First-principles data

Rb3FrH4 in I4/mmm was studied in r2SCAN+rVV10, where its electron effective mass mn* (density of states) equals 0.79 m_0, its effective conduction band density of states (300 K) equals 1.8e+19 cm^-3, its energy separation to the next conduction band equals 0.26 eV, its hole effective mass mp* equals 0.84 m_0, its hole density-of-states effective mass equals 1.3 m_0 and its effective density of states in the valence band at room temperature equals 3.7e+19 cm^-3.
Within r2SCAN+U, BaCrAs2O8 in C2/m is found to have a stiffness matrix element C46 of -6.9 GPa.